Computed values

compound	system	method	remark	adsorption energy E_ads (negative = exothermic) [eV]
AlMe3 adsorbed on bare amorphous InGaZnO4	undissociated, 0.86 molecules/nm²	r²SCAN+rVV10	not checked against measurements; one small patch, and a learned potential made the glass; counts from the monomer, though the vapour can be largely dimers; at best metastable, as a reacted form is lower in r2SCAN+rVV10	-2.50